With WC, we obtain for AlGaZn4 (Pmmm, no. 47) a density of states within about 0.2 eV of the Fermi energy of 0.284 states/eV per atom.

Calculations on AuCu2InSn8 (I4/mmm, no. 139) with r²SCAN (remark: without LO-TO splitting) yield a highest-frequency Γ mode without LO–TO splitting of 151 cm-1.